Computed values

[r²SCAN molecular dynamics] Si0.5Ge0.5(100)-(2×1) with one H on each dimer atom, then O added at 6.5 per nm², recoil ejection of SiHO2 from the surface, kick along the outward normal to the group SiHO2 as a whole with ligands that it shared with its neighbours, which has 1 Si-O, 1 O-Ge and 1 O-Si bonds to the surface and whose Si lies 1.21 Å below the highest atom, 1.22 nm² cell at 0 K, one trajectory after a recoil of 16.16 eV: m(SiHO2) within the atomic spheres at t = 85.15 fs = 0.33 μ_B, m(SiHO2) within the atomic spheres at t = 104.65 fs = 0.46 μ_B